| compound | case | functional | remark | result |
|---|---|---|---|---|
| near-interfacial Cl_i defect in an a-SiO2/a-InGaZnO4 stack | within amorphous InGaZnO4, 0.1 Å off interface 2, attached to 1 O in charge state q = +1, to 1 In and 1 Si in charge state q = -1 | HSE06 | one site in one model; shallow levels aren't counted | equilibrium trap charge state with EF at Ev of a-InGaZnO4 1 e; stable defect charge for the Fermi level at the bottom of the conduction band of amorphous InGaZnO4 -1 e |
| V_O + N near the interface of a-Al2O3 on a-InGaZnO4 | 1.5 Å into the a-InGaZnO4 from interface 1 | HSE06 | one site in one model; shallow levels aren't counted; the passivant doesn't stay bonded at the defect; the defect moves or rebonds away from this site; a nearby site is lower; a lower state of another sort isn't counted; includes a wider rearrangement of the stack; a more oxidized form may be more stable; its depth differs with its charge | equilibrium trap charge state with EF at Ev of a-InGaZnO4 5 e |